Calculated properties

molybdenum disilicide (No. 139), freestanding 1.19-nm-thick (101)-oriented thin film, 12 atomic layers, Si termination top and bottom, bulk-truncated d12(Si–Mo) = 0.99 Å, ordered O adatoms (7.4 nm⁻²) on the top face only, 300 K, I ∥ [11̄1̄] / RPBE on rescaled r²SCAN geometries (remark: not checked against measurements) / ballistic conductance per width 5.48 G₀/nm / ballistic conductance per cross-sectional area 0.355 ×10¹⁵ S/m² / ratio to the bulk's ballistic conductance per area 2.44 / ratio to the bulk's conductivity (at the same constant relaxation time) 0.941 / ratio to the clean film's ballistic conductance (along the same crystal direction) 0.869
TaC (Fm-3m), free-standing 1.74 nm thick (110) film, 11 atomic layers, 300 K, current along [001] / PBEsol on rescaled r²SCAN geometries (remark: not checked against measurements) / ballistic conductance per width (Fermi level shifted by -0.2 eV) 17.5 G₀/nm / ballistic conductance per width (Fermi level shifted by -0.1 eV) 17.8 G₀/nm / ballistic conductance per width (Fermi level shifted by +0.1 eV) 18.1 G₀/nm / ballistic conductance per width (Fermi level shifted by +0.2 eV) 19.5 G₀/nm
ZrSi2 (Cmcm), free-standing 0.48 nm thick (110) film, 8 atomic layers, both faces Si-terminated and cut 0.37 Å above the next Si layer, 300 K, current along [1-10] / DFT-r2SCAN (remark: not checked against measurements; partly reconstructed from the ideal cut) / ballistic conductance per width 1.76 G₀/nm / ballistic conductance per cross-sectional area 0.286 ×10¹⁵ S/m² / ratio to the bulk's ballistic conductance per area 1.27 / ratio to the bulk's conductivity (at the same constant relaxation time) 1.26
tantalum metal (No. 229), freestanding 2.96-nm-thick (111)-oriented thin film, 31-atomic-layer film with current flowing along [101̄] at 300 K / DFT-r2SCAN (remark: not checked against measurements; magnetic here, unlike the bulk, perhaps spuriously; functionals differ widely on its moments) / ballistic conductance per width 29.1 G₀/nm / ballistic conductance per cross-sectional area 0.761 ×10¹⁵ S/m² / ratio to the bulk's ballistic conductance per area 0.448 / ratio to the bulk's conductivity (at the same constant relaxation time) 0.239 / share of the ballistic conductance in the better-conducting spin channel 50 %
platinum dialuminide (No. 225), freestanding 0.42-nm-thick (110)-oriented thin film, 2-atomic-layer film with current flowing along [001] at 300 K / DFT-r2SCAN (remark: not checked against measurements) / ballistic conductance per width 6.22 G₀/nm / ballistic conductance per cross-sectional area 1.16 ×10¹⁵ S/m² / ratio to the bulk's ballistic conductance per area 1.25 / ratio to the bulk's conductivity (at the same constant relaxation time) 0.818
titanium disilicide (No. 63), freestanding 0.8-nm-thick (110)-oriented thin film, 14-layer slab, Si-terminated on both sides, outermost Si–Si interlayer spacing 0.40 Å before relaxation, transport along [11̄0] at 300 K / DFT-r2SCAN (remark: not checked against measurements) / ballistic conductance per width (Fermi level shifted by -0.2 eV) 3.08 G₀/nm / ballistic conductance per width (Fermi level shifted by -0.1 eV) 3.50 G₀/nm / ballistic conductance per width (Fermi level shifted by +0.1 eV) 3.24 G₀/nm / ballistic conductance per width (Fermi level shifted by +0.2 eV) 2.45 G₀/nm
copper dialuminide (No. 140), freestanding 3.11-nm-thick (110)-oriented thin film, ordered nitrogen adsorption at 4.9 atoms/nm² on the upper face of a slab of 29 atomic planes, each side ending in Al initially 1.35 Å from the Al plane beneath, conduction along [11̄1̄] at 300 K / RPBE on rescaled r²SCAN geometries (remark: not checked against measurements) / ballistic conductance per width (Fermi level shifted by -0.2 eV) 24.8 G₀/nm / ballistic conductance per width (Fermi level shifted by -0.1 eV) 23.9 G₀/nm / ballistic conductance per width (Fermi level shifted by +0.1 eV) 24.6 G₀/nm / ballistic conductance per width (Fermi level shifted by +0.2 eV) 24.4 G₀/nm
Al₃Pd₂ (No. 164), freestanding 0.42-nm-thick (112̄0)-oriented thin film, 2-atomic-layer film with current flowing along [11̄00] at 300 K / RPBE on rescaled r²SCAN geometries (remark: not checked against measurements) / ballistic conductance per width (Fermi level shifted by -0.2 eV) 5.21 G₀/nm / ballistic conductance per width (Fermi level shifted by -0.1 eV) 5.58 G₀/nm / ballistic conductance per width (Fermi level shifted by +0.1 eV) 4.68 G₀/nm / ballistic conductance per width (Fermi level shifted by +0.2 eV) 3.94 G₀/nm
niobium arsenide (No. 109), freestanding 4.12-nm-thick (001)-oriented thin film, Nb-terminated upper face, dissimilar lower face, 28 atomic layers, 300 K, current flow along the in-plane <100> axis of lower conductance / RPBE on rescaled r²SCAN geometries (remark: not checked against measurements) / ballistic conductance per width 8.24 G₀/nm / ballistic conductance per cross-sectional area 0.154 ×10¹⁵ S/m² / ratio to the bulk's ballistic conductance per area 2.87 / ratio to the bulk's conductivity (at the same constant relaxation time) 2.20 / share of the ballistic conductance in the majority spin channel 50 %
molybdenum (No. 229), freestanding 4.91-nm-thick (110)-oriented thin film, 22-atomic-layer film with current flowing along [001] at 300 K / RPBE on rescaled r²SCAN geometries (remark: not checked against measurements) / ballistic conductance per width (Fermi level shifted by -0.2 eV) 74.7 G₀/nm / ballistic conductance per width (Fermi level shifted by -0.1 eV) 76.0 G₀/nm / ballistic conductance per width (Fermi level shifted by +0.1 eV) 80.9 G₀/nm / ballistic conductance per width (Fermi level shifted by +0.2 eV) 87.9 G₀/nm
Ta2Si (I4/mcm), free-standing 0.73 nm thick (110) film, 7 atomic layers, both faces Ta-terminated and cut 0.75 Å above the next Si layer, 300 K, current along [1-1-1] / DFT-r2SCAN (remark: not checked against measurements) / ballistic conductance per width (Fermi level shifted by -0.2 eV) 5.90 G₀/nm / ballistic conductance per width (Fermi level shifted by -0.1 eV) 4.97 G₀/nm / ballistic conductance per width (Fermi level shifted by +0.1 eV) 5.95 G₀/nm / ballistic conductance per width (Fermi level shifted by +0.2 eV) 5.63 G₀/nm
platinum (No. 225), freestanding 1.13-nm-thick (111)-oriented thin film, 5 atomic planes, ordered array of 7.5 F adatoms per nm² on the upper surface, at 300 K, current flow in the [12̄1] direction / PBEsol + non-self-consistent spin-orbit coupling (remark: not checked against measurements) / ballistic conductance per width 19.2 G₀/nm / ballistic conductance per cross-sectional area 1.32 ×10¹⁵ S/m² / ratio to the bulk's ballistic conductance per area 0.742 / ratio to the bulk's conductivity (at the same constant relaxation time) 0.565 / ratio to the clean film's ballistic conductance (along the same crystal direction) 0.867